[r²SCAN+rVV10] Rb2PbBr4 (Pbam): average QTAIM atomic volume of Rb = 28.2 Å^3, average QTAIM atomic volume of Pb = 26.0 Å^3, average QTAIM atomic volume of Br = 42.4 Å^3
[r2SCAN] Ti4InAlC2 (P-6m2): average QTAIM atomic volume of Ti = 10.1 Å^3, average QTAIM atomic volume of In = 25.4 Å^3, average QTAIM atomic volume of Al = 22.9 Å^3, average QTAIM atomic volume of C = 13.3 Å^3
[r2SCAN] Ba2CaCrO6 (Fm-3m): average QTAIM atomic volume of Ba = 22.1 Å^3, average QTAIM atomic volume of Ca = 10.6 Å^3, average QTAIM atomic volume of Cr = 5.8 Å^3, average QTAIM atomic volume of O = 12.9 Å^3
[r2SCAN] Ti6VIn (R-3m): average QTAIM atomic volume of Ti = 15.5 Å^3, average QTAIM atomic volume of V = 21.4 Å^3, average QTAIM atomic volume of In = 28.1 Å^3
[r2SCAN] FeCoAs (P-62m): average QTAIM atomic volume of Fe = 10.7 Å^3, average QTAIM atomic volume of Co = 11.1 Å^3, average QTAIM atomic volume of As = 15.6 Å^3
[r2SCAN] HfZrCu2 (P4/mmm): average QTAIM atomic volume of Hf = 15.0 Å^3, average QTAIM atomic volume of Zr = 16.4 Å^3, average QTAIM atomic volume of Cu = 18.5 Å^3
[r²SCAN+rVV10] Ba2CaSe3 (P-3m1): average QTAIM atomic volume of Ba = 27.7 Å^3, average QTAIM atomic volume of Ca = 14.8 Å^3, average QTAIM atomic volume of Se = 41.5 Å^3
[r²SCAN+rVV10] C11H19N3O3 (P1): average QTAIM atomic volume of C = 7.7 Å^3, average QTAIM atomic volume of H = 6.1 Å^3, average QTAIM atomic volume of O = 17.7 Å^3, average QTAIM atomic volume of N = 13.1 Å^3